First-principles data

[Cr(NH₂OH)(H₂O)₅]³⁺ dissolved in water, octahedral, quartet, ligand bound by 1 O on N, protonated at amine N; ligand, in any protonation state: hydroxylamine
functional: B3LYP-D4/C-PCM with 12 explicit outer waters
mean bond length from Cr to the ligand's O on N: 1.943 Å
mean Cr–O(water) bond distance: 2.008 angstrom
number of hydrogen bonds donated to outer-sphere water molecules: 12
no. of H-bonds accepted from outer H₂O: 2